First-principles data

- α-cristobalite SiO2(101) with 4.9 single silanols per nm², reaction O-Zr(NMe2)3* → O-Zr(NMe2)(NMeCH2)* + HNMe2 (hydrogen transfer between ligands; following O-H* + Zr(NMe2)4 → O-Zr(NMe2)3* + HNMe2; the grafted Zr is bonded to one O and one OH of the surface), 1.63 nm² cell: r²SCAN+rVV10 Bader charge of the reacting Zr atom at the transition state 2.45 e, Bader charge of the reacting C atom at the transition state -0.03 e, Bader charge of the reacting H atom at the transition state 0.32 e, Bader charge of the reacting N atom at the transition state -1.23 e